With rev-vdW-DF2, we obtain for a neutral Se monovacancy (V_Se) (site 2 of 4) in Se2S (space group P1) (36-atom cell, S-rich) a formation enthalpy of 0.51 eV.

With hybrid DFT (HSE06), we obtain for Ca2Pb4Se3S3 (space group Pmmm) a formation energy from the elements of -1.11 eV per atom.

With DFT (r2SCAN), we obtain for substitutional Ga on the B site (Ga_B) (6-fold site) in Ta7Ru6B8 (space group P6/m) (1 in 16) a density of states N(E) averaged over approximately E_F ± 0.4 eV of 0.407 states/eV per atom.

Calculations on a neutral Ni monovacancy (V_Ni) in Sc2NiAl (space group Pmm2) (32-atom cell) with DFT-PBEsol yield a density of states N(E) averaged over approximately E_F ± 0.4 eV of 0.690 states/eV per atom.

With HLE17, we obtain for Rh4MnNiSe12 (space group P-1) (remark: doubtful) a density of states N(E) averaged over approximately E_F ± 0.4 eV of 0.416 states/eV per atom, a spin polarization around the Fermi energy of -10.69 % and a max. atomic spin moment m_s of 3.323 μ_B.

With DFT-PBEsol, we obtain for Ta4Ru (space group I4/m) (remark: without LO-TO splitting) a highest Γ-point phonon frequency of 200 cm⁻¹.

Calculations on MgTl2SiTe3Se (space group Cm) with DFT-PBEsol yield a conduction-band effective mass of 0.30 m_e.

With DFT-PBEsol, we obtain for the (100) surface of Sr4CaS5 (space group I4/mmm) (4.2 Å film) a γ_surf of 0.75 J/m^2.

Calculations on WMo4S8Se2 (space group Cm) with DFT (r2SCAN) yield a calculated max. energy gap near E_F of 0.561 eV and a calculated ε(lowest unoccupied) − ε(highest occupied) of 0.561 eV.

Calculations on a (11-20)-oriented BaIr surface (space group P63/mmc) (10.9 Å film) with r2SCAN+SOC yield a density of states N(E) averaged over approximately E_F ± 0.2 eV of 1.127 states/eV per atom.

Calculations on substitutional Li on the Hg site (Li_Hg) (site 4 of 4) in Hg7STe6 (space group I-4m2) (1 in 14) with DFT (r2SCAN) yield a calculated ε(lowest unoccupied) − ε(highest occupied) of 0.000 eV.

Calculations on Cs2InCrCl6 (space group Fm-3m) with hybrid DFT (HSE06) (remark: not the ground state) yield a formation energy from the elements of -1.65 eV per atom.

With DFT (r2SCAN), we obtain for a neutral Zn monovacancy (V_Zn) (site 4 of 5) in Y2AuZn7 (space group P-4m2) (30-atom cell, from the pure elements) a formation enthalpy of 1.19 eV.

With LAK, we obtain for ZrRu2SiGe (space group I4mm) a density of states N(E) averaged over approximately E_F ± 0.4 eV of 0.400 states/eV per atom.

With LAK, we obtain for a Re substitutional (Re_Pd) in Pd (palladium) (space group Fm-3m) (12.5% Re) a density of states N(E) averaged over approximately E_F ± 0.4 eV of 1.197 states/eV per atom, a spin polarization around the Fermi energy of 1.76 % and a max. atomic spin moment m_s of 2.652 μ_B.

With TM, we obtain for substitutional P on the C site (P_C) (next to 1 Cr and 5 Ti) in CrTi3C2N2 (space group P4mm) (1 in 8) a density of states N(E) averaged over approximately E_F ± 0.4 eV of 0.292 states/eV per atom, a spin polarization around the Fermi energy of 0.43 %, a total spin moment per cell of 0.216 μ_B and a max. atomic spin moment m_s of 2.286 μ_B.

With PET-OMat-S (machine-learned potential), we obtain for the (001) surface of Pt2Ni (space group I4/mmm) (5.5 Å film) a γ_surf of 1.82 J/m^2.

Calculations on a neutral O monovacancy (v_O) (site 1 of 2) in CaHfV2O8 (space group I-4m2) (36-atom cell) with DFT (r2SCAN) yield a largest displacement of a host atom of 0.284 Å.

With hybrid DFT (HSE06), we obtain for a (001)-oriented orthorhombic antiperovskite Ba3SiO surface (7.4 Å film) an electron affinity χ of 1.40 eV.

With DFT (r2SCAN), we obtain for a (100)-oriented BaCuSi surface (space group P4/nmm) (6.2 Å film) a workfunction of 2.14 eV.

Calculations on the (10-10) surface of calcium-intercalated graphite (CaC6) (5.0 Å film) with DFT-PBEsol yield a calculated bandgap of 0.00 eV. In experiments on bulk CaC6 (R-3m), the band gap is 0 eV (a metal, no gap).

With MACE-MPA-0 (machine-learned potential), we obtain for Pt4NiAg (space group P4/mmm) a V/N of 15.2 Å^3/atom.

With DFT-PBEsol, we obtain for substitutional Nb on the Co site (Nb_Co) in L12 VCo3 (1 in 24) a density of states N(E) averaged over approximately E_F ± 0.4 eV of 1.045 states/eV per atom.

With hybrid DFT (HSE06), we obtain for a (0001)-oriented hexagonal lanthanum bromide surface (20.0 Å film) an ionization potential (IP) of 7.28 eV.

Calculations on substitutional Zn on the Tl site (Zn_Tl) in NaSr2TlCl6 (space group R3) (1 in 4) with DFT (r2SCAN) yield a total spin moment per cell of 1 μ_B and a max. atomic spin moment m_s of 0.417 μ_B.

With hybrid DFT (HSE06), we obtain for the (100) surface of BaMoO4 (barium molybdate) (space group P21/m) (13.8 Å film) a calculated bandgap of 5.77 eV. Experimentally, bulk BaMoO4 (scheelite, I41/a) has an optical gap of 4.47 eV (powder, ball-milled 30 min at 850 rpm, crystallite size 27 nm, UV-Vis absorption).

With vdW-DF-cx, we obtain for substitutional Ta on the Ti site (Ta_Ti) in D022 titanium trialuminide (space group I4/mmm) (1 in 9) a density of states N(E) averaged over approximately E_F ± 0.4 eV of 0.422 states/eV per atom.

With GAM, we obtain for a neutral O monovacancy (V_O) (site 2 of 3) in KTaO3 (KTO) (space group C2/m) (30-atom cell) a total spin moment per cell of 0.000 μ_B and a max. atomic spin moment m_s of 0.475 μ_B.

With MS1, we obtain for a (010)-oriented Ni3Si4 surface (space group C2/m) (9.0 Å film) a workfunction of 4.91 eV.

With DFT-PBEsol, we obtain for Cd4HgS4Se (space group R3m) a V/N of 25.5 Å^3/atom.

With r2SCAN+SOC, we obtain for a (10-10)-oriented LaScPd2Ga2 surface (space group P-3m1) (3.8 Å film) a workfunction of 4.15 eV.

With HSEsol, we obtain for a neutral Ga monovacancy (V_Ga) in Ti3GaN2 (space group P63/mmc) (48-atom cell) a density of states N(E) averaged over approximately E_F ± 0.4 eV of 0.416 states/eV per atom.